r²SCAN run on S substituting for Mo at the coincidence interface of tetragonal MoSi2(110) with Si-terminated 3C-SiC(111), 1 solute per 0.71 nm², 4:9 surface unit cell match, twist angle 0.1°, SiC strain -2% and -2.3% (remark: this method missed its lab check; an idealized interface, with no sites tried inside the SiC; includes a transfer of charge that parted faces wouldn't have) finished: Rice-Wang embrittlement energy per solute atom, signed negative for embrittlers and positive for cohesion enhancers, solute ending up on the SiC fracture surface = -2.70 eV, change in ideal work of separation per unit area on solute segregation, solute remaining on the SiC surface = -0.61 J m⁻²
RPBE run on Ni at the Σ3 (111)[1-10] symmetric tilt grain boundary in bcc Mo, one solute atom per 0.69 nm² (remark: only its sign in r2SCAN was checked against measurements) finished: Δ(2γ_int) per solute atom in the Rice-Wang model, solute at its most stable site on either fracture surface (negative = embrittling) = 0.17 eV
r²SCAN run on phosphorus atom replacing aluminum at the Σ3 [11̄0](111) symmetric tilt grain boundary in IrAl of CsCl type, 0.62 nm² per solute atom (remark: not checked against measurements; the fracture surfaces are metastable) finished: Δ(2γ_int) per solute atom in the Rice-Wang model, solute at its most stable site on either fracture surface (negative = embrittling) = -1.95 eV, change in work of separation per area, solute in the most favourable surface site on either side of the fracture = -0.50 J m⁻², E(solute at its most stable site on either fracture surface) − E(solute substituted in bulk IrAl) = -4.30 eV
r2SCAN+rVV10 run on Cl substituting for Co at the coincidence interface of B20 CoSi(001) with two sheets of graphene, interfacial area of 0.77 nm² per solute, 4:15 surface-cell matching, rotated 15°, strains of 0.8% and -3% applied to the graphene (remark: the same calculation in r2SCAN missed its lab check; an idealized interface, with no sites tried inside the graphene; may not be fully relaxed; the host has moments that may be an artifact; the interface was relaxed in a higher electronic state) finished: Rice-Wang embrittlement energy per solute atom, signed negative for embrittlers and positive for cohesion enhancers, solute ending up on the CoSi fracture surface = -1.78 eV, change in ideal work of separation per unit area on solute segregation, solute remaining on the CoSi surface = -0.37 J m⁻²
r²SCAN run on Mg solute atom in the Σ9 (221)/[11̄0] symmetric tilt GB of face-centred cubic Cu, 0.77 nm² per solute atom (remark: only its sign was checked against measurements) finished: Δ(2γ_int) per solute atom in the Rice-Wang model, solute at its most stable site on either fracture surface (negative = embrittling) = -0.43 eV, change in work of separation per area, solute in the most favourable surface site on either side of the fracture = -0.09 J m⁻²
RPBE run on fcc Ir Σ3(112)[11̄0] symmetrical tilt grain boundary with F solute, 0.72 nm² per solute atom (remark: only its sign in r2SCAN was checked against measurements) finished: solute-induced change in the work of separation per solute atom in the Rice-Wang model, solute staying where cleavage leaves it (negative = embrittling) = -2.07 eV
r²SCAN run on P at the Mo(110)/Ru(0001) coincidence interface, one impurity atom per 1.05 nm², near-coincidence match of 15:16 surface cells, in-plane rotation 24.7°, misfit accommodated by straining the ruthenium 3% and 0.9% (remark: this method missed its lab check; an idealized interface, with no sites tried inside the Ru) finished: Rice-Wang embrittlement energy per solute atom, signed negative for embrittlers and positive for cohesion enhancers, solute ending up on the Ru fracture surface = -1.30 eV, change in work of separation per unit area (solute on the Ru fracture surface) = -0.20 J m⁻²
r²SCAN run on Si at the coincidence-site-lattice (CSL) interface of Cu(111) and trigonal Ta₂N(0001) with Ta termination, 1 solute per 0.72 nm², 13:9 surface unit cell match, twist angle 13.9°, Ta₂N strain -1.2% and -1.2% (remark: this method missed its lab check; an idealized interface, with no sites tried inside the Ta2N; the conductor would break within itself first) finished: Rice-Wang embrittlement energy per solute atom, signed negative for embrittlers and positive for cohesion enhancers, solute ending up on the Cu fracture surface = 0.03 eV, change in work of separation per unit area (solute on the Cu fracture surface) = 0.01 J m⁻²